formula & space group & method & E$_{form}$ [eV atom⁻¹] \\
\hline
monoclinic lithium cobalt silicate & P2$_{1}$, No. 4 & r2SCAN+U & -2.43 \\
tetragonal intermetallic TiVNiAl$_{7}$ & I4/mmm, No. 139 & r2SCAN meta-GGA & -0.42 \\
BaIr3ZnAl4 & Cmcm & DFT (PBEsol) & -0.57 \\
HgSc2O4 & C2/m, No. 12 & r2SCAN meta-GGA & -2.87 \\